We ran optB88-vdW//r2SCAN+rVV10 on the reaction O-H* + RuO4 → O-RuO3(OH)* at a full inhibitor layer of benzotriazole (bound by benzotriazole + OH* → C6H4N3* + H2O; 2.1 per nm²) on a-SiO2 (4.1 OH/nm²) (1.45 nm² cell) (remark: not checked against measurements; one patch of a glass that a learned potential made; the slab has a lower form) and found that its TS energy relative to separated reactants is 0.81 eV, its ΔE‡ (from the adsorbed state) is 1.54 eV, its shift of the transition-state energy by the inhibitor, inhibited less uninhibited surface, each at its best site is 0.28 eV and its E(adsorbed products) − E(separated reactants) is 0.59 eV.